First-principles data

The reaction B-O-H* + SiH3(NiPr2) → B-O-SiH3* + HNiPr2 (next cycle's ligand exchange; following O-H* + BCl3 → O-BCl2* + HCl and then O-BCl2* + H2O → O-BCl(OH)* + HCl and then O-BCl(OH)* + H2O → O-B(OH)2* + HCl; the grafted B is bonded to one O of the surface) on α-cristobalite SiO2(101) at a hydroxyl coverage of 4.9 nm⁻² (one OH per silanol Si) (1.63 nm² supercell) was studied in r2SCAN+rVV10, where its theoretical gap of the thin slab with its surface states (before the step) equals 6.63 eV and its theoretical gap of the thin slab with its surface states (after the step, with any gaseous product gone) equals 6.59 eV.